Simulation summary

* CeMg (space group Pm-3m), v_Mg^{×} defect, 32-atom supercell, Ce-rich conditions: DFT (PBEsol) E_f 1.59 eV